Computed values

Compound	System	Functional	Remark	Hf 4f7/2 chemical shift referenced to the substrate's own Hf 4f7/2 line [eV]
hydroxylated m-HfO2(-111) with terminal and bridging OH coverages of 2.3 and 2.3 nm⁻²	surface Hf atom (bonded to 6 O, and to F of the adsorbate; 1.7 Å below the adsorbate-free surface's top heavy atom; Hf-O 1.96 to 2.56 Å, Hf-adsorbate F 2.33 Å) beside reacted NF3 (split into FN (on O) and 2 × F (on Hf)), at a coverage of 0.76/nm²	HSE06 ΔSCF on r2SCAN+rVV10 geometries	its lab check passed, but had no case like this; other products may be lower; less sure for a transition metal in a compound	0.58